DFT results

Task: estimate the GGA-PBEsol result for Sn_Si in Mn2Ni3Si (P63/mmc) (1 out of 6).
Answer: electronic density of states near the Fermi level (within about 0.4 eV) 0.704 states/eV per atom, spin polarisation in the vicinity of the Fermi level -23.37 %, net spin magnetic moment per cell 47.82 Bohr magnetons and maximum spin magnetic moment on a single atom 3.498 Bohr magnetons